Crystal	Space group	System	Theory	Mean distance to the nearest neighbour [Å]	Shortest distance from S to its first shell of neighbours [Å]	Longest distance from S to its first shell of neighbours [Å]
Sn₂S₃Se	Pmc2₁, #26	+2% uniaxial strain along [010], other dimensions held	PBE+D3(BJ)	2.614	2.590	2.629